Task: estimate the transition-state theory on r²SCAN+rVV10 result for the reaction Ru(chd)(CO)3 → Ru(chd)(CO)2* + CO (Ru(chd)(CO)3 = tricarbonyl(1,3-cyclohexadiene)ruthenium) at a full inhibitor layer of acetic acid (bound by AcOH + OH* → C2H3O2* + H2O; 0.7 per nm²) on methylated amorphous SiO2 with 2.8 × 10¹⁴ Si-CH3/cm² and 1.4 × 10¹⁴ OH/cm² (SiOCH model) (at a gas pressure of 10 Pa, in a 1.45 nm² simulation cell) (remark: not checked against measurements; one patch of a glass that a learned potential made; the slab may have a lower form; with estimated vibrations).
Answer: Arrhenius desorption energy E_des of the gaseous product, T = 250 °C 0.20 eV, log10 A (s⁻¹) for desorption of the gaseous product at 250 °C 14.7 and lg(k_des/s⁻¹) for gaseous product desorption, T = 250 °C 12.7

Q: What does r²SCAN-D4//ωB97X-D3(BJ) give for gaseous Si2 (name: disilicon)?
A: The adiabatic ionization energy is 7.83 eV.

Task: estimate the r²SCAN ΔSCF on r²SCAN+rVV10 geometries result for an F atom (bonded to C; one of 5 alike) of intact adsorbed hexafluoroacetylacetone (enol) on bare m-ZrO2(-111) surface (adsorbed at an areal density of 0.75/nm²) (remark: not checked against measurements; at best metastable, as a reacted form is lower).
Answer: F 1s binding energy shift relative to F bonded to C in gas-phase hexafluoroacetylacetone (1.34 Å from its heavy neighbor) -1.41 eV, initial-state part of the F 1s shift (relative to F bonded to C in gaseous Hhfac, 1.34 Å from its heavy neighbour) -0.29 eV and final-state (screening) part of the F 1s shift (relative to F bonded to C in gaseous Hhfac, 1.34 Å from its heavy neighbour) -1.12 eV

Q: What does HSE give for the fluorine-vacancy pair (F_i–v_Ge) in zinc blende SiGe (an ordered alloy, charge -1, spin 1, about Cs symmetry, nucleus: F with 1 Si at 1.63 Å, part of the defect, 2.84 Å from the atom with the most spin)?
A: The atomic spin population (Voronoi partitioning) is 0.053 electrons and the p contribution to the site's PAW-sphere spin magnetisation is 0.015 electrons.

Q: What does PBEsol (partly with r²SCAN force constants) + T-matrix and Boltzmann transport give for a lithium dopant on a carbon site in zinc blende silicon carbide (charge state +3, Li relaxed off-center, resembling an interstitial–vacancy pair, free-carrier scattering neglected) (remark: the same calculation in r2SCAN missed its lab check on dopants that give free carriers; the defect's scattering is probably a little low; may not be converged in the phonon mesh; rough, as it's largely extrapolated to long waves; from a small supercell, whose images affect the defect strongly)?
A: The lattice thermal conductivity at 300 K for a defect concentration of 1 × 10²¹ cm⁻³ is 78.4 W/(m K).

Task: estimate the ωB97X-D3(BJ) result for gaseous RuO2I⁺ (triplet, cation of: iododioxoruthenium) (remark: a ground state's spin is unsure).
Answer: zero-point vibrational energy (ZPVE) 0.180 eV

Q: What does HSE06 ΔSCF on r²SCAN geometries give for a Zn atom (neighbours O at 2.01, 2.13, 2.15, 2.26 and 2.34 Å; H at 1.71 Å; nearest metal Zn at 2.82 Å; 1.71 Å from the defect) at interstitial H (charge -1; as H on metal; nearest metals Zn at 1.7 Å, Zn at 1.7 Å, In at 2.6 Å, Zn at 2.8 Å and Zn at 3.0 Å) in amorphous InZnO_x (In/Zn = 1/3) (remark: not checked against measurements; a learned potential made the glass; usually not the lowest form at this charge; includes a lasting rearrangement of the glass; without the cell's charged background, about 0.2 eV higher per unit of positive charge)?
A: The Zn 2p XPS binding energy shift vs. the mean over Zn atoms in the defect-free film is -0.27 eV.

Q: What does CCSD(T)//ωB97X-D3(BJ) give for dissociative electron ionisation of an isolated CH molecule (products: C, H⁺, 2 e⁻) (remark: not checked against measurements)?
A: The thermochemical threshold Eth(0 K) is 17.02 eV.

Q: What does PBEsol on HSE06 geometries give for Na on Ga's site in wurtzite GaN [P63mc] (charge 0, spin 1, about Cs symmetry, nucleus: Ga with 4 N at 1.93 to 1.96 Å, 1.96 Å from the atom with the most spin, mean of 2 alike) (remark: the isotropic part lacks core polarization)?
A: The gallium-69 contact hyperfine constant is -34.8 MHz and the ⁶⁹Ga anisotropic hyperfine parameter b (A∥ = a + 2b) is 1.20 MHz.

Q: What does r²SCAN+rVV10 give for polar orthorhombic (Pca21) Hf0.5Zr0.5O2 with Yb on 18.8% of the cation sites and compensating vacancies on 4.69% of the O sites (0 GPa, Hf13Zr13Yb6O61 quasirandom supercell, single configuration) (remark: the polar phase is strongly distorted)?
A: The crystal volume per cation-sublattice site is 34.13 Å³ and the mean displacement of the anions along the polar axis from the cubic fluorite positions is 0.189 angstrom.

Q: What does r²SCAN+rVV10 give for gold cluster (n = 6) on a bare monoclinic-phase HfO2(-111) substrate (most stable three-dimensional or standing geometry)?
A: The shortest Au-Au bond length in the cluster is 2.51 angstrom, the nearest-neighbour distance to surface O is 2.07 angstrom, the Bader net charge on the supported cluster (positive = electron-deficient) is -0.30 e, the Hirshfeld net spin population N↑ − N↓ of the cluster is 0.0 Bohr magnetons and the adhesion energy from a single-point free-cluster reference at the supported geometry (positive if bound) is 5.57 eV.

Q: What does RPBE//rev-vdW-DF2 give for the reaction Co(CH2CHCH2)* + H* → Co* + CH3CHCH2* on Si-terminated CoSi2(111) (remark: the saddle is only one stage's, and another may be higher; DFT didn't follow the whole path)?
A: The activation energy relative to the separately adsorbed reactants is 1.31 eV.

Q: What does CCSD(T)//ωB97X-D3(BJ) give for gaseous AlHEt (name: ethylhydridoaluminium) (remark: not checked against measurements)?
A: The VIE is 7.28 eV, the vertical first electron affinity is 0.74 eV, the adiabatic electron affinity is 1.06 eV and the vertical photodetachment energy of the anion is 1.30 eV.

Task: estimate the r²SCAN with HSE06 band edges result for the iron interstitial in β-molybdenum disilicide (remark: a lower state may be missing; a further charge may be stable; this method missed its lab check).
Answer: most positive stable charge 0.00 e and minimum stable charge state -2 e

Q: What does PBEsol ΔSCF on r²SCAN+rVV10 geometries give for a C atom (in a molecule with no bond to the surface; bonded to 3 H and C; one of 2 alike) of intact adsorbed acetylacetone (enol) on (0001)-oriented α-Al2O3 with its surface hydroxylated to 15.3 bridging OH per nm² (adsorbed at an areal density of 0.73/nm²)?
A: The C 1s XPS peak position on a binding-energy scale zeroed at the adsorbate-free surface's vacuum level and calibrated with one measured line is 289.76 eV.

Q: What does one-shot HSE06 on r²SCAN+rVV10 orbitals and geometries give for a free-standing (011) slab of polar orthorhombic (Pca21) Hf0.5Zr0.5O2 with 8 cation layers (polarization along c, alternating Hf and Zr planes, 3 O replaced by NH per 37 Å² cell on each surface) (remark: not checked against measurements; it may have no barrier to the lower form; sensitive to the arrangement of H; only metastable; the k-mesh can miss a band edge)?
A: The ionization energy at the positive polar face is 4.72 eV, the ionisation energy at the polarisation's negative face is 5.48 eV, the electron affinity E_vac − EC on the side with positive bound polarization charge is 0.74 eV, the electron affinity χ of the negatively poled surface is 1.50 eV and the calculated band-gap energy (counting any surface states) is 3.98 eV.